With DFT-PBEsol, we obtain for CoNi [#12] a magnetic moment of 1.15 μB/atom. Measurements on Co0.5Ni0.5 (alloy, Fm-3m) find a saturation moment per atom of 1.14 μB.

Calculations on the MgMn<sub>2</sub>F<sub>6</sub>(0001) surface [#148] (15.2 Å film) with HSE12 yield a magnetic moment of 1.11 μB/atom.

With DFT-r2SCAN, we obtain for the Rb<sub>4</sub>IrO<sub>4</sub>(100) surface [#87] (8.2 Å film) (remark: not the ground state) a magnetic moment of 0.33 μB/atom.

With WC, we obtain for the FeGa<sub>2</sub>Al<sub>6</sub>(10-10) surface [#189] (12.1 Å film) a magnetic moment of 0.06 μB/atom.

With DFT-HSE06, we obtain for the β-nickel(II) pyrophosphate(110) surface (5.0 Å film) (remark: not the ground state) a magnetic moment of 0.36 μB/atom.

Calculations on the TaFePt<sub>2</sub>(100) surface [#139] (7.7 Å film) with DFT-PBEsol yield a magnetic moment of 0.54 μB/atom.

With BEEF-vdW, we obtain for the (001) surface of Ti2Fe3Pt4 [C2/m] (23.0 Å film) (remark: doubtful) a magnetic moment of 0.85 μB/atom.

With DFT-HSE06, we obtain for KGdS2 [R-3m] a magnetic moment of 1.75 μB/atom.